First-principles data

crystal, symmetry, system, method, remark, result
SrY2Al9, R-3m, -, LDA, -, volume 19 Å³/atom
YNi4Ga, Cmmm, -, r²SCAN, doubtful: the differences between the cells may be largely numerical noise or rounding, directionally averaged bare plasma frequency 3.909 eV
CuPd, P-6m2, -, r²SCAN, -, D_calc 10.49 g/cm3; mean NN distance 2.640 angstrom; a-axis length 2.699 angstrom; unit cell dimension c 4.261 angstrom; Cu-site bond length averaged over the 12 nearest neighbours 2.670 angstrom
Be2Zn3CdTe6, P1, -, r²SCAN, -, εs 10
Zn2InSb2, P-3m1, -, PET-OMat-S (machine-learned potential), -, volume 26 Å³/atom
NaH3N3C3O3Cl, R3m, "-2.25% biaxial strain in the (0001) plane, other dimensions held", r2SCAN+D4, -, εs 4
HfSi2 (hafnium disilicide), P6222, on the lattice of VSi2, PBEsol, -, electronic density of states near the Fermi level (within about 0.2 eV) 0.340 states/eV per atom
RhPdZn2, P4/mmm, -, PET-OMAD-S (machine-learned potential), -, bulk modulus K 167 GPa
Ba4Sr6PdPt, C2/m, -, PET-OMAD-S (machine-learned potential), -, volume 47 Å³/atom
CaCu4As2, R-3m, -, r²SCAN, -, enthalpy of formation -0.4 eV atom⁻¹
ordered Ta0.25Nb0.75C, Pm-3m, -, r²SCAN, -, electronic density of states near the Fermi level (within about 0.2 eV) 0.348 states/eV per atom
alpha-Zn2V2O7, C2/c, -1.5% uniaxial strain along [001], PBEsol, -, ΔE vs. the undeformed cell 1.024 meV per atom; σ_uniaxial (tensile > 0) -1.630 GPa
In2GaAlP4, Cm, -1.2% biaxial strain in the (100) plane, r²SCAN, -, a-axis length 13.45 angstrom; b-axis lattice constant 3.970 angstrom; unit cell dimension c 6.873 angstrom; D_calc 4.135 g/cm3; mean NN distance 2.401 angstrom; shortest In nearest-neighbour distance 2.491 angstrom
PbGe3Si8, P3m1, -, PBEsol, -, "single-crystal elastic constant C33 155.8 GPa; single-crystal elastic constant C44 40.88 GPa; νH 0.255; speed of sound (longitudinal, polycrystalline) 5.791 km/s; transverse sound velocity vt of the polycrystalline aggregate 3.322 km/s; elastic Debye temperature θD 392.3 K"
La2Ag3NiAl2, P3m1, -, r2SCAN+rVV10, doubtful: it includes the strain energy of another functional's geometry, enthalpy of formation -0.3 eV atom⁻¹
Ge4Si3C, P3m1, -, PBEsol, -, volume 19 Å³/atom
La3AuCu2, P4/mmm, -, PBEsol, -, volume 24 Å³/atom
Hf3CO2, Immm, -, mBEEF, -, electronic density of states near the Fermi level (within about 0.2 eV) 0.285 states/eV per atom
NiLa3O, Pm-3m, -, vdW-DF2, -, electronic density of states near the Fermi level (within about 0.2 eV) 1.442 states/eV per atom
InGa5AlP7, R3m, -, PET-MAD-S 1.6 (machine-learned potential), -, volume 21 Å³/atom
In2AlGaSe6, P1, at 6 GPa, PBEsol, -, lowest Γ-point phonon frequency excluding acoustic modes (imaginary reported as negative) 44.29 cm⁻¹
BaMg2O3, Immm, -, PBE0, -, theoretical bandgap energy 5.5 eV
cubic tetranickel nitride, -, +2.4% biaxial strain in the (001) plane, CHGNet 0.3.0 (machine-learned potential), -, ΔE vs. the undeformed cell 9.673 meV per atom; ⟨σ∥⟩ (tension positive) 6.691 GPa
Au2AgIn, P4/mmm, -, HSE06, -, volume 18 Å³/atom
Ca2PdO4, Cmmm, -, r2SCAN+D3(BJ), -, lowest Γ-point phonon frequency excluding acoustic modes (imaginary reported as negative) 130.9 cm⁻¹; ⟨ε∞⟩ 4.602; zero-frequency electronic refractive index (directional average) 2.145
Mg3BN3 (magnesium boron nitride), P4/mmm, -, TPSSh, -, theoretical min. direct gap 1.124 eV
CaMg2P2, P-3m1, -, PBEsol, -, zero-frequency electronic refractive index (directional average) 2.859; linear birefringence (e-ray index minus o-ray index) 0.066
BaY2S3, P-3m1, -, LDA, -, volume 23 Å³/atom
Sn4Zn2S3Se3, P3m1, -, PET-OMAD-S (machine-learned potential), without LO-TO splitting, highest-frequency Γ mode without LO–TO splitting 316 cm⁻¹
NiRu, P4/mmm, on the lattice of NiPt, PET-OMat-S (machine-learned potential), -, lowest Γ-point phonon frequency excluding acoustic modes (imaginary reported as negative) 153.9 cm⁻¹
LaCoCd5, P4/mmm, -, PET-OMat-S (machine-learned potential), -, lowest Γ-point phonon frequency excluding acoustic modes (imaginary reported as negative) 31.40 cm⁻¹
Sc2S2Se, Immm, -, RPA@r2SCAN, -, enthalpy of formation -2.1 eV atom⁻¹